Simulation summary

trigonal BaOsFeO6 (P312), (11-20) slab, thickness t = 7.6 Å by DFT-PBEsol => net magnetization 0.52 μ_B/atom
orthorhombic Gd3Pd3CdSn2 (Amm2) by hybrid DFT (HSE06) => net magnetization 2.46 μ_B/atom
rhombohedral CoAg2Cu (R3m), (11-20) slab, thickness t = 6.8 Å by DFT-PBEsol => net magnetization 0.43 μ_B/atom
cubic Na2MnH6 (Fm-3m) by vdW-DF-cx+SOC => net magnetization 0.33 μ_B/atom